Calculated properties

crystal & symmetry & theory & remark & result \\
\hline
ScHf₂Zr₄Ti & P4/mmm & DFT (r2SCAN) & - & bulk modulus K 90 GPa \\
Ba₃Fe₂TcO₉ & P-3m1 & r2SCAN+U & - & electric field gradient Vzz at Fe 1.52 ×10²¹ V/m²; EFG asymmetry (Fe) 0.00 \\
CrIrTe & Cmcm & r2SCAN+rVV10 & metallic, and in good metals electrons carry most of the heat & Pugh ratio (K/G) 1.26; longitudinal sound velocity 3.24 km/s; shear wave velocity 2.01 km/s; Debye sound velocity vD 2.22 km/s; T_Debye 241 K; minimum lattice thermal conductivity κ_min 0.54 W m-1 K-1 \\
LaY₄Se₅ & C2/m & DFT (r2SCAN) & - & real relative permittivity (n² − k²) at 633 nm -4.3; absorptive part ε2 of the complex permittivity for 633 nm light 2.7 \\